Formula	Space group	Theory	Magnetic moment per atom [μ_B/atom]
thallium selenide (Tl2Se3)	No. 15	r²SCAN	0.00
Sr-Ir-Al compound SrIr2Al5	No. 71	r²SCAN	0.00